| Crystal | Space group | Theory | Average DOS within approximately ±0.2 eV of the Fermi level [states/eV per atom] |
|---|---|---|---|
| monoclinic zirconium tantalum tungsten silicide ZrTaWSi₆ | P2, No. 3 | PW91 | 0.307 |